| Crystal | Case | Functional | Remark | Energy of the molecule beside the bond before it reacts (relative to the free gas and the empty glass) [eV] |
|---|---|---|---|---|
| hydrogenated amorphous silicon carbonitride (SiCN:H) with 39% H (modelled as Si36N22C28H54) | reaction Si-N + H2S → Si-SH + H-N of one molecule with one Si-N bond, at one 1.75 Å bond picked as typical, with the attacked Si bonded to 1 N and 3 C, and the leaving N to 3 Si at angles of 119° and 143° to the bond | r2SCAN on r2SCAN+rVV10 geometries | not checked against measurements; the glass is a bond-switching model | 0.11 |
| amorphous SiOC (9 at.% C, no H, modeled as Si42C10O64) | reaction Si-C + NH3 → Si-NH2 + H-C of one molecule with one Si-C bond, scission of one typical 1.97 Å bond, first shell of attacked Si: 3 O + 1 C, of departing C: 4 Si, Si–C–Si angles involving this bond 100°, 110° and 111° | r2SCAN+rVV10 | not checked against measurements; the glass is a bond-switching model; other bonds change too | 1.38 |
| PSG with a cation fraction P/(P + Si) of 1/9 (model Si32P4O74) | reaction Si-O + HBr → Si-Br + H-O of one molecule with one Si-O bond, one representative site, d(Si–O) = 1.61 Å, ∠Si–O–Si = 158°, attacked Si bound to 4 O, leaving O to 2 Si | PBE0-D3(BJ) on r2SCAN+rVV10 geometries | not checked against measurements; the glass is a bond-switching model | -0.19 |
| amorphous porous organosilicate (SiCOH) with a 2:3 molar ratio of methyl groups to silicon (Si27C18O45H54 structural model) | reaction Si-O + H2 → Si-H + H-O of one molecule with one Si-O bond, attack on Si bonded to 3 O and 1 C, cleaving one typical 1.62 Å bond to O that bridges 2 Si at 139° | r2SCAN on r2SCAN+rVV10 geometries | not checked against measurements; the glass is a bond-switching model | -0.03 |
| amorphous SiO2 with one OH group to six Si (modelled as Si36O75H6) | reaction Si-O + HCl → Si-Cl + H-O of one molecule with one Si-O bond, at one 1.64 Å bond picked for a low transition state, with the attacked Si bonded to 4 O, and the leaving O to 2 Si at an angle of 125° to the bond | rev-vdW-DF2 on r2SCAN+rVV10 geometries | not checked against measurements; the glass is a bond-switching model | -0.47 |
| borophosphosilicate glass (BPSG) with 3 B and 2 P atoms per 14 Si atoms (Si28B6P4O75 cell) | reaction B-O + HF → B-F + H-O of one molecule with one B-O bond, single site picked for low TS energy, d(B–O) = 1.36 Å, attacked B coordination 3 O, leaving O coordination 1 B + 1 Si, ∠B–O–Si = 139° | r2SCAN+rVV10 | not checked against measurements; the glass is a bond-switching model | -0.50 |
| amorphous SiBCN with 8% H (modelled as Si28B24N54C8H10) | reaction B-C + H2O → B-OH + H-C of one molecule with one B-C bond, at one 1.55 Å bond picked as typical, with the attacked B bonded to 2 N and 1 C, and the leaving C to 2 B and 2 Si at angles of 99°, 111° and 118° to the bond | r2SCAN+rVV10 | not checked against measurements; the glass is a bond-switching model; this glass's gap and easiest reactions may be those of defects | -0.67 |
| hydrogenated amorphous silicon carbonitride (SiCN:H) with 21% H (modelled as Si46N32C26H28) | reaction Si-H + H2O → Si-OH + H2 of one molecule with one Si-H bond, at one 1.48 Å bond picked as typical, with the attacked Si bonded to 1 H, 1 N and 2 C, and the leaving H to 1 Si | PBE0-D3(BJ) on r2SCAN+rVV10 geometries | not checked against measurements; the glass is a bond-switching model; this glass's gap and easiest reactions may be those of defects | -0.49 |
| SiOCN glass (H atomic fraction 11%, model stoichiometry Si40O40N18C10H14) | reaction Si-N + HCl → Si-Cl + H-N of one molecule with one Si-N bond, for a single 1.75 Å bond selected for a low-lying final state, target Si attached to 2 O and 2 N, leaving N 3-fold coordinated by Si at 125° and 126° to the bond | r2SCAN+rVV10 | not checked against measurements; the glass is a bond-switching model | -0.51 |
| amorphous hydrogenated silicon-rich nitride (SiN:H) with 13 atomic percent hydrogen (simulation cell Si52N56H16) | reaction Si-Si + H2O → Si-OH + H-Si of one molecule with one Si-Si bond, at one 2.37 Å bond picked for a low product, with the attacked Si bonded to 3 N and 1 Si, and the leaving Si to 3 N and 1 Si at angles of 98°, 98° and 117° to the bond | r2SCAN on r2SCAN+rVV10 geometries | not checked against measurements; the glass is a bond-switching model | 0.66 |
| amorphous SiN:H network in which H makes up 20% of the atoms (Si44N62H26 cell) | reaction Si-H + CH3OH → Si-OCH3 + H2 of one molecule with one Si-H bond, for one representative 1.47 Å bond, attacked Si with Si–H 1.47 Å and Si–N 1.69, 1.70 and 1.71 Å, leaving H bonded to 1 Si | r2SCAN+rVV10 | not checked against measurements; the glass is a bond-switching model | -0.93 |
| amorphous SiOₓ with x = 1.75 (modelled as Si40O70) | reaction Si-O + H2O → Si-OH + H-O of one molecule with one Si-O bond, at one 1.63 Å bond picked for a low transition state, with the attacked Si bonded to 4 O, and the leaving O to 2 Si at an angle of 137° to the bond | rev-vdW-DF2 on r2SCAN+rVV10 geometries | not checked against measurements; the glass is a bond-switching model | -0.45 |
| non-crystalline Y2Si2O7 | reaction Si-O + H2O → Si-OH + H-O of one molecule with one Si-O bond, single site picked for low TS energy, d(Si–O) = 1.62 Å, attacked Si coordination 4 O, leaving O coordination 1 Si + 2 Y, angles to the bond at that O = 94°, 126° | rev-vdW-DF2 on r2SCAN+rVV10 geometries | not checked against measurements; a learned potential made the glass; other bonds change too; the search is unsure in glasses with a metal | -0.91 |
| compacted SiO2 glass | reaction Si-O + H2O → Si-OH + H-O of one molecule with one Si-O bond, one representative site, d(Si–O) = 1.63 Å, ∠Si–O–Si = 131°, attacked Si bound to 4 O, leaving O to 2 Si | r2SCAN on r2SCAN+rVV10 geometries | not checked against measurements; the glass is a bond-switching model; other bonds change too | 0.06 |
| amorphous fluorinated silicon oxide (SiOF) with 7 at.% fluorine (simulation cell Si36F8O68) | reaction Si-F + NH3 → Si-NH2 + HF of one molecule with one Si-F bond, for one representative 1.58 Å bond, attacked Si with Si–F 1.58 Å and Si–O 1.60, 1.62 and 1.62 Å, leaving F bonded to 1 Si | r2SCAN+rVV10 | not checked against measurements; the glass is a bond-switching model | -0.44 |
| Si40C44H60 model of a-SiC:H at 42 at% H | reaction Si-C + NH3 → Si-NH2 + H-C of one molecule with one Si-C bond, at one 1.91 Å bond picked for a low transition state and for a low product, with the attacked Si bonded to 1 H and 3 C, and the leaving C to 1 H and 3 Si at angles of 101°, 103° and 131° to the bond | PBE0-D3(BJ) on r2SCAN+rVV10 geometries | not checked against measurements; the glass is a bond-switching model | 0.01 |
| a-Si:H supercell of composition H12Si108 (hydrogen atomic fraction 10%) | reaction Si-Si + HF → Si-F + H-Si of one molecule with one Si-Si bond, at one 2.43 Å bond picked for a low product, with the attacked Si bonded to 4 Si, and the leaving Si to 4 Si at angles of 62°, 91° and 119° to the bond | r2SCAN+rVV10 | not checked against measurements; a learned potential made the glass; some cells of the glass have a lower form | -0.07 |
| organosilicate glass (SiCOH) with CH3/Si = 1 (Si22C22O33H66 model) | reaction Si-O + H2 → Si-H + H-O of one molecule with one Si-O bond, attack on Si bonded to 3 O and 1 C, cleaving one typical 1.63 Å bond to O that bridges 2 Si at 148° | r2SCAN+rVV10 | not checked against measurements; the glass is a bond-switching model | 0.02 |
| non-crystalline Si3N4 | reaction Si-N + H2 → Si-H + H-N of one molecule with one Si-N bond, single typical site: bond length 1.74 Å, Si under attack with 4 N neighbors, departing N with 3 Si neighbors and angles to the bond of 109° and 130° | rev-vdW-DF2 on r2SCAN+rVV10 geometries | not checked against measurements; a learned potential made the glass | 0.70 |
| non-crystalline HfSiO4 | reaction Hf-O + NH3 → Hf-NH2 + H-O of one molecule with one Hf-O bond, single typical site: bond length 2.16 Å, Hf under attack with 7 O neighbors, departing O with 3 Hf neighbors and angles to the bond of 90° and 147° | rev-vdW-DF2 on r2SCAN+rVV10 geometries | not checked against measurements; a learned potential made the glass; other bonds change too; the search is unsure in glasses with a metal | -0.79 |
| non-crystalline Al2O3 | reaction Al-O + HBr → Al-Br + H-O of one molecule with one Al-O bond, single typical site: bond length 1.74 Å, Al under attack with 4 O neighbors, departing O with 3 Al neighbors and angles to the bond of 114° and 116° | r2SCAN on r2SCAN+rVV10 geometries | not checked against measurements; a learned potential made the glass; other bonds change too; the search is unsure in glasses with a metal | 2.07 |